low quartz (silicon dioxide), hydrogen–carbon defect pair (H<sub>i</sub>–C<sub>O</sub>), charge 0, spin 1/2, about C1 symmetry, nucleus: O with 2 Si at 1.61 to 1.62 Å, 2.85 Å from the atom with the most spin / r2SCAN on HSE06 geometries (remark: in a test radical the isotropic part was over 25% off the all-electron value) / ¹⁷O A<sub>iso</sub>: -3.50 MHz / ¹⁷O axial hyperfine parameter b with A∥ = a + 2b: -4.05 MHz
an adlayer of AlF on Ir(111), 1.03 nm² cell / r2SCAN+rVV10//rev-vdW-DF2 (remark: not checked against measurements) / mean adsorption energy per adsorbate at 14.5 per nm² (negative values mean binding): -3.83 eV / mean adsorption energy per adsorbate at 15.5 per nm² (negative values mean binding): -3.65 eV
H/Ru(0001) (1 ML, fcc hollow), surface Ru atom (bonded to 2 H and 9 Ru, and to C of the adsorbate; 0.1 Å above the adsorbate-free surface's top heavy atom; one of 2 alike) beside reacted CF (turned into CHF (with H from the slab, on Ru)), coverage 0.99 × 10¹⁴ cm⁻² / RPBE ΔSCF on r2SCAN+rVV10 geometries (remark: its lab check passed, but had no case like this; other products may be lower) / Ru 3d5/2 binding energy (referenced to the Fermi level, calibrated to one measured line): 279.88 eV / ΔE<sub>B</sub>(Ru 3d5/2) relative to the substrate line: -0.11 eV
gas-phase dissociative electron attachment e⁻ + SnMeI → SnI⁻ + CH3 / r2SCAN-D4//ωB97X-D3(BJ) (remark: not checked against measurements) / thermodynamic threshold (T = 0 K): 0.51 eV
pseudomorphic Al0.25Ga0.75N on GaN(0001), Ga atom (bonded to 4 N at 1.89 to 2.34 Å and 1 H at 1.94 Å; bonded to the added H; 3.4 Å into the Al0.25Ga0.75N from the interface at the Ga face (0001) of GaN) at interstitial H (charge +1; 5.4 Å into the Al0.25Ga0.75N from the interface at the Ga face (0001) of GaN) in a stack / HSE06 ΔSCF (remark: atoms' shifts narrowly missed their lab check; one small model of the interface; the alloy is an ordered stand-in; includes this model's interface dipole) / Ga 2p core-level shift relative to the mean binding energy inside defect-free GaN: 1.25 eV
the gas-phase dissociative electron attachment e⁻ + GeHMe2 → GeHMe + CH3⁻ / CCSD(T)//ωB97X-D3(BJ) (remark: not checked against measurements) / thermodynamic threshold (T = 0 K): 2.06 eV
Os<sub>2</sub>Al<sub>3</sub>-type Ru<sub>2</sub>Al<sub>3</sub>(110) capped with a thin melt-quenched Al<sub>2</sub>O<sub>3</sub> layer, layer loading 51 atoms per square nanometre, mean of 2 model structures, 155 Å² cell in plane / r2SCAN (remark: a learned potential made the layer) / avg. Al-Al bond length (added atom to substrate): 2.85 Å / d_Al-O (mean, added atom–substrate bonds): 1.92 Å / d_Ru-Al (mean, added atom–substrate bonds): 2.63 Å / d_Ru-O (mean, added atom–substrate bonds): 2.27 Å
the gas-phase dissociative electron attachment e⁻ + BH2(NHtBu) → BH(NHtBu) + H⁻ / r2SCAN-D4//ωB97X-D3(BJ) (remark: not checked against measurements) / thermodynamic threshold (T = 0 K): 3.57 eV